Calculated properties

cubic AlAs, ruthenium at the aluminum position, +1 charge state, 1 × 10²⁰ defects per cm³, excluding phonon scattering by free carriers by r2SCAN + T-matrix and Boltzmann transport (remark: this method missed its lab check on dopants that give free carriers; the defect's scattering is probably a little low) → average phonon-defect relaxation rate 1/τ at 0.5 THz, force-constant change only 0.0024 ns⁻¹, average phonon-defect relaxation rate 1/τ at 1 THz, force-constant change only 0.037 ns⁻¹, average phonon-defect relaxation rate 1/τ at 1.5 THz, force-constant change only 0.25 ns⁻¹, average phonon-defect relaxation rate 1/τ at 2 THz, force-constant change only 1.5 ns⁻¹, average phonon-defect relaxation rate 1/τ at 3 THz, force-constant change only 11 ns⁻¹, average phonon-defect relaxation rate 1/τ at 4 THz, force-constant change only 21 ns⁻¹
β-Ga2O3 (space group C2/m), Co on Ga's site, octahedral Ga site, neutral, 1e20 defects/cm³ by r2SCAN + T-matrix and Boltzmann transport (remark: this method missed its lab check; the longest shear waves are probably too slow) → average phonon-defect relaxation rate 1/τ at 1 THz, force-constant change only 0.058 ns⁻¹
cubic diamond (C), sulfur at a substitutional site, +2 charge state, 1 × 10²⁰ defects per cm³, excluding phonon scattering by free carriers by r2SCAN + T-matrix and Boltzmann transport (remark: this method missed its lab check on dopants that give free carriers) → average phonon-defect relaxation rate 1/τ at 4 THz, force-constant change only 0.025 ns⁻¹, average phonon-defect relaxation rate 1/τ at 6 THz, force-constant change only 0.14 ns⁻¹, average phonon-defect relaxation rate 1/τ at 8 THz, force-constant change only 0.48 ns⁻¹, average phonon-defect relaxation rate 1/τ at 12 THz, force-constant change only 2.8 ns⁻¹, average phonon-defect relaxation rate 1/τ at 16 THz, force-constant change only 16 ns⁻¹, average phonon-defect relaxation rate 1/τ at 24 THz, force-constant change only 37 ns⁻¹
3C-SiC (space group F-43m), Cd on C's site, charge +1, 3 unpaired electrons, no free-carrier scattering, 1e20 defects/cm³ by r2SCAN + T-matrix and Boltzmann transport (remark: this method missed its lab check on dopants that give free carriers; the defect's scattering is probably a little low; leaves out scattering by the defect's spin or reorientation) → average phonon-defect relaxation rate 1/τ at 2 THz, force-constant change only 0.25 ns⁻¹, average phonon-defect relaxation rate 1/τ at 3 THz, force-constant change only 1.5 ns⁻¹, average phonon-defect relaxation rate 1/τ at 4 THz, force-constant change only 10 ns⁻¹, average phonon-defect relaxation rate 1/τ at 6 THz, force-constant change only 89 ns⁻¹, average phonon-defect relaxation rate 1/τ at 8 THz, force-constant change only 140 ns⁻¹, average phonon-defect relaxation rate 1/τ at 12 THz, force-constant change only 130 ns⁻¹
rhombohedral ZnInGaO4 (space group R3m), gold at the indium position, ordered host, 1×10²⁰ defects per cm³ in charge state +2, excluding free-carrier scattering by r2SCAN + T-matrix and Boltzmann transport (remark: this method missed its lab check on dopants that give free carriers; the defect's scattering is probably a little low; the change in the bonds probably reaches beyond the atoms calculated; the real, disordered material conducts heat much less well) → average phonon-defect relaxation rate 1/τ at 0.5 THz, force-constant change only 0.024 ns⁻¹, average phonon-defect relaxation rate 1/τ at 1 THz, force-constant change only 0.33 ns⁻¹, average phonon-defect relaxation rate 1/τ at 1.5 THz, force-constant change only 1.8 ns⁻¹, average phonon-defect relaxation rate 1/τ at 2 THz, force-constant change only 9.3 ns⁻¹, average phonon-defect relaxation rate 1/τ at 3 THz, force-constant change only 48 ns⁻¹, average phonon-defect relaxation rate 1/τ at 4 THz, force-constant change only 86 ns⁻¹